Computed values

Crystal & Symmetry & measured & Theory & Lattice parameter a [Å] & Lattice parameter c [Å] & Crystal density [g/cm3] & Average nearest-neighbor distance [Å] & Average distance between S and its 3 nearest neighbours [Å] \\
\hline
WS2 & P63/mmc & a = 3.155, c = 12.35 Å (hexagonal), density = 7.6 g/cm³ & PBE+D3(BJ) & 3.154 & 12.13 & 7.882 & 2.407 & 2.407 \\